Calculated properties

| Compound | Symmetry | Case | Method | Remark | Magnetic moment per atom [μB per atom] |
|---|---|---|---|---|---|
| Hf$_{3}$VCo$_{4}$ | #123 | -2% (001) biaxial strain | HISS | - | 0.6 |
| FePt$_{3}$Ni$_{2}$ | #1 | Cm-type ordering | PBEsol | - | 0.9 |
| WRuCu | I4mm | on the lattice of NbRuCu | HSE06 | - | 0.3 |
| MgTi$_{3}$Fe$_{4}$ | #166 | - | v2-sregTM | doubtful | 0.2 |
| Nb$_{2}$MnAu$_{9}$ | #123 | - | optPBE-vdW | - | 0.4 |
| MnCoBi$_{3}$ | #65 | strained +5.4% in shear between [001] and [010] | r2SCAN | - | 0.9 |
| RbCuMnTe2 | I-4m2 | -2.4% uniaxial strain along [001] | HSE06 | - | 1.0 |
| SFWO | #225 | FM spin arrangement | WC | - | 0.4 |
| Cs2IrCl2Br4 | I4/mmm, tetragonal | - | LAK | - | 0.1 |
| Fe2PtPd4Ni5 | Pm | - | PBEsol | - | 0.9 |
| MnPt4Cd3 | Pmmm | - | r2SCAN | - | 0.6 |
| C12H10CuN12 | P-1 | +1.5% biaxial strain in the (001) plane | r2SCAN+D4 | - | 0.0 |
| BaFeSeO6 | C2 | spins 90° spiral | LDA+U | - | 0.0 |
| cubic PbVO3 | Pm-3m | - | r2SCAN | - | 0.2 |
| Pu$_{2}$SOCl$_{2}$ | #115 | - | HSE12s | - | 1.7 |
| Co6AlGa | P4/mmm | +1.5% biaxial strain in the (110) plane | rMS-RPBEl | - | 1.1 |
| rocksalt neptunium monoarsenide | - | - | SCAN+rVV10 | - | 2.0 |
| Ni7Si | Fm-3m | +1.2% uniaxial strain along [111] | PBEsol | - | 0.3 |
| Pb$_{2}$CrWO$_{6}$ | #225 | [110] axis strained uniaxially by -0.8% | r2SCAN | - | 0.2 |
| W$_{3}$VCrN$_{5}$ | #160 | pressure: 1.5 GPa | HSE12s | not the ground state | 0.5 |
| TlCdCrBr$_{6}$ | #149 | - | PBEsol | - | 0.3 |
| Pd$_{6}$NiBi | #123 | under uniaxial strain of +2% in the [001] direction, other dimensions fixed | MS-B86bl | - | 0.3 |
| Ba$_{2}$RuCoO$_{6}$ | #225 | - | WC | - | 0.5 |
| Fe$_{5}$Ni$_{4}$Si$_{3}$ | #44 | Imm2 chemical order, 83% hetero-pairs | r2SCAN | - | 1.0 |
| RbIrSbO6 | P312 | +3.6% shear strain between [11-20] and [0001] | HSE06 | - | 0.3 |
| Mn$_{4}$CuC$_{2}$As | #187 | - | HISS | - | 1.9 |
| Ca4RuO6 | R-3c | - | HSE06 | - | 0.2 |
| Co$_{2}$NiAl | #225 | - | SCAN | - | 0.7 |
| Fe$_{3}$Pt$_{2}$Pd$_{3}$ | #115 | +4.5% (001) biaxial strain, out-of-plane dimension fixed | r2SCAN | - | 1.4 |
| SrFe$_{2}$Se$_{4}$ | #87 | +0.8% (001) biaxial strain | v2-sregTM | - | 0.6 |
| mu-Nb6Fe7 | R-3m | - | r2SCAN+rVV10 | - | 1.1 |
| MnPt7 | Cmmm | +1.5% biaxial strain in the (001) plane | vdW-DF2 | - | 0.6 |